Compound & Symmetry & Case & Functional & Average nearest-neighbor distance [Å] & Extent of the slab's atomic coordinates along the surface normal [Å] & Shortest interatomic distance [Å] \\
\hline
strontium titanium trioxide(0 1 0) surface & P2₁/m & 7.7 Å film & HSE & 1.912 & 5.929 & 1.717 \\